First-principles data

HSE06 gives the monoclinic Ca2Nb2O7 (10-1) surface (outermost layer O, subsurface O and Ca, from the bulk band edges) an ionization energy of 7.66 eV.

r2SCAN gives the (11-20) surface plane of hexagonal La3CuSnS7 (lanthanum copper tin sulfide) (space group P63) (outermost layer La, subsurface La and 2 S) a filled surface states above valence top of 0.47 eV, an empty surface states below conduction bottom of 0.64 eV and a tensile surface stress averaged over directions of 0.3 N/m.

r2SCAN predicts that a random alloy of Pd2Si0.762As0.238 (space group P-62m) has a mixing energy of -6.2 meV/atom, an interaction parameter of -0.102 eV per shared site, a density of 9.66 g/cm³ and a volume above Vegard's law of -0.1 %.

HSE06 predicts that a random alloy of In0.633Y0.367N (space group P63mc) has a theoretical band gap of 1.81 eV.

r2SCAN with HSE06 band edges predicts that a nitrogen interstitial in triclinic Mg4TiN4 (magnesium titanium nitride) (space group P-1) (growth conditions giving the lowest defect formation energy) (remark: further charges may be stable) has a formation energy with Fermi level in mid gap of 2.84 eV.

r2SCAN gives hexagonal Zr2N2Se (space group P63/mmc) a nearest neighbours (Zr–N) of 2.15 Å and a nearest neighbours (Zr–Se) of 2.92 Å.

r2SCAN with HSE06 band edges gives a fluorine vacancy in monoclinic SrSc2F8 (strontium scandium fluoride) (space group C2/m) (Wyckoff position 4i (0.39, 0, 0.22), at the chemical potential limit that most favours the defect) a formation energy with Fermi level in mid gap of -2.48 eV.

r2SCAN gives the monoclinic intermetallic Ca3Au2Ga4 (20-1) surface (space group C2/m) (outermost layer a half layer of Ca, subsurface Au) a surface energy of 1.03 J/m2.

r2SCAN gives the hexagonal Ba(ClO4)2·3H2O (0001) surface (space group P63/m) (outermost layer O, subsurface 3 O, from the bulk band edges) an ionization energy of 8.17 eV.

r2SCAN with HSE06 band edges predicts that W vacancy in WO3 (space group Pbcn) (remark: further charges may be stable) has a unpaired electrons (charge +2) of 0.00, a unpaired electrons (charge +1) of 1, a unpaired electrons (charge -1) of 1, a unpaired electrons (charge -2) of 2 and a unpaired electrons (charge -6) of 0.00.

r2SCAN predicts that Ar migration by the interstitial mechanism in GeO2 (space group P3121) (α-quartz, charge 0) has a migration barrier (along [0 0 1]) of 0.23 eV and a upper bound on the migration barrier (in all three dimensions) of 1.00 eV.

r2SCAN gives oxygen in an interstitial position adjacent to nitrogen in an interstitial position in diamond cubic Si (space group Fd-3m) a metastable transition level above valence band (+1/0) of 0.76 eV and a metastable transition level above valence band (0/-1) of 0.76 eV.

HSE06 gives the baddeleyite-type TaON (001) surface (outermost layer N, subsurface O, from the bulk band edges) an electron affinity of 4.74 eV.

r2SCAN+rVV10 with HSE06 band edges gives a zinc substitutional on indium in tetragonal AgMg2InTe4 (silver magnesium indium telluride) (space group I-42m) (growth conditions giving the lowest defect formation energy) a formation energy with Fermi level in mid gap of 0.33 eV.

r2SCAN+rVV10 with HSE06 band edges predicts that an oxygen vacancy in monoclinic C4H4BrN2NaO3 (space group C2/c) (8f site at (0.15, 0.12, 0.37)) (remark: further charges may be stable) has a unpaired electrons (charge +1) of 1 and a unpaired electrons (charge 0) of 0.00.

r2SCAN with HSE06 band edges predicts that a promethium substitutional on calcium in monoclinic Ba3Ca2Si2N6 (space group C2/c) (remark: further charges may be stable) has a unpaired electrons outside 4f shells (charge +1) of 0.00 and a unpaired electrons outside 4f shells (charge 0) of 1.

r2SCAN predicts that the Hf2SnC MAX phase (10-11) surface (outermost layer Sn, subsurface Hf and C) has a work function of 3.88 eV.

r2SCAN gives the (11-20) surface of theta-Ni2Si (space group P63/mmc) (ending in Ni2Si over Ni2Si) an outer atoms move out from slab middle (Si) of 0.07 Å.

r2SCAN+rVV10 predicts that rhombohedral ordered Zr0.25Ti0.75Te2 (space group R-3m) has an energy of formation of -0.86 eV/atom.

RPA+ on r2SCAN's orbitals predicts that hydrogen interstitial migration in MoS2 (molybdenum sulfide) (bulk 2H, -1 charge state) (remark: r2SCAN's gap at that k-point is only 0.48 eV in one structure, and the RPA is unsure at small gaps; this method missed its lab check) has a migration barrier (within the (0 0 1) plane) of 0.39 eV.

r2SCAN gives the (101) surface plane of tetragonal LaRu2Ge2 (lanthanum ruthenium germanide) (space group I4/mmm) (outermost layer a half layer of La, subsurface Ru) an outer atoms move out from slab middle (La) of -0.32 Å.

r2SCAN with HSE06 band edges gives a magnesium vacancy in NaCl-type MgSe (growth conditions giving the lowest defect formation energy) a formation energy with Fermi level at valence band top (charge +2) of 1.18 eV, a formation energy with Fermi level at valence band top (charge 0) of 2.25 eV, a formation energy with Fermi level at valence band top (charge -1) of 2.29 eV and a formation energy with Fermi level at valence band top (charge -2) of 3.11 eV.

HSE06 predicts that an oxygen vacancy adjacent to a phosphorus substitutional on silicon in tetragonal ZrSiO4 (space group I41/amd) (remark: shallow levels aren't counted) has a highest stable charge of 3 e and a lowest stable charge of -3 e.

r2SCAN+U predicts that the orthorhombic LaNiB3O7 (001) surface (space group Cmme) (outermost layer a half layer of B, subsurface 2 B and 5 O) has an outer atoms move out from slab middle (B) of 0.07 Å.